{"formula": "ordered HgS0.75Se0.25", "sg": "P3m1, No. 156", "xc": "DFT-PBEsol", "remark": "doubtful", "elastic constant C44 [GPa]": 12.96, "Poisson's ratio (Hill average)": 0.382, "longitudinal speed of sound in a polycrystal [km/s]": 3.154, "transverse speed of sound in a polycrystal [km/s]": 1.378, "elastic Debye temperature [K]": 156.0}
{"formula": "PbTlBr3", "sg": "Pm-3m, No. 221", "xc": "DFT-PBEsol", "elastic constant C44 [GPa]": 1.55, "Poisson's ratio (Hill average)": 0.365}